Computed values

With r2SCAN-L, we obtain for TaRuB [Pmma] an average DOS within approximately ±0.4 eV of the Fermi level of 0.514 states/eV per atom. With optB88-vdW, we obtain for cubic TiC an average DOS within approximately ±0.4 eV of the Fermi level of 0.149 states/eV per atom. Calculations on a neutral molybdenum-site vacancy (next to 2 Co, 10 Mo and 2 Ti) in TiMo<sub>6</sub>Co [C2/m] (supercell size: 24 atoms) with HSE06 yield an average DOS within approximately ±0.4 eV of the Fermi level of 0.615 states/eV per atom, an electron spin polarization in an energy window around E<sub>F</sub> of 8.99 %, a cell spin magnetic moment of 6.538 μB and a maximum atom-resolved spin moment of 2.110 μB. With r2SCAN, we obtain for BaCaIrGa [R3m] an average DOS within approximately ±0.4 eV of the Fermi level of 0.791 states/eV per atom. With GAM, we obtain for substitutional gold on the iridium site in LaTa<sub>2</sub>Ir<sub>2</sub> [I4/mmm] (1/10 substitution) an average DOS within approximately ±0.4 eV of the Fermi level of 0.794 states/eV per atom. With r2SCAN+D3(BJ)+SOC, we obtain for a neutral aluminum-site vacancy (site 4 of 4) in Sc<sub>3</sub>HfAl<sub>8</sub> [Cm] (supercell size: 36 atoms) an average DOS within approximately ±0.4 eV of the Fermi level of 0.549 states/eV per atom. With r2SCAN, we obtain for Sr substituting for Mo (site 1 of 2) in MoN [P63/mmc] (1 in 16) an average DOS within approximately ±0.4 eV of the Fermi level of 0.373 states/eV per atom. Calculations on Co<sub>7</sub>Pt [Fm-3m] with PBEsol yield an average DOS within approximately ±0.4 eV of the Fermi level of 1.161 states/eV per atom, an electron spin polarization in an energy window around E<sub>F</sub> of -60.50 %, a polycrystalline shear modulus in the Voigt-Reuss-Hill approximation of 112.4 GPa, an E<sub>VRH</sub> of 290.3 GPa, an elastic tensor component C<sub>11</sub> of 320.3 GPa and an elastic tensor component C<sub>12</sub> of 188.2 GPa. Calculations on substitutional gold on the palladium site (next to 2 Cr, 8 Pd and 2 Zn) in CrPd<sub>6</sub>Zn [Pmmm] (1/24 substitution) with PBEsol yield an average DOS within approximately ±0.4 eV of the Fermi level of 0.968 states/eV per atom, a cell spin magnetic moment of 0.000 μB and a maximum atom-resolved spin moment of 2.780 μB. With HSE12s, we obtain for substitutional silicon on the aluminum site (5-fold site) in La<sub>2</sub>Ag<sub>2</sub>Al<sub>3</sub> [C2/m] (1/12 substitution) an average DOS within approximately ±0.4 eV of the Fermi level of 0.501 states/eV per atom. With HSE06, we obtain for substitutional tungsten on the scandium site (6-fold site) in Sc<sub>2</sub>Ir [Fd-3m] (1/16 substitution) an average DOS within approximately ±0.4 eV of the Fermi level of 0.613 states/eV per atom. Calculations on substitutional potassium on the barium site in BaSrPt<sub>2</sub>Ga<sub>2</sub> [P-3m1] (1/4 substitution) with SOGGA yield an average DOS within approximately ±0.4 eV of the Fermi level of 0.592 states/eV per atom.